NiS6F2 (space group C2/m), nanosheet, N = 2 layers / TASK (remark: not the ground state) / total magnetic moment per atom 0.2 Bohr magnetons per atom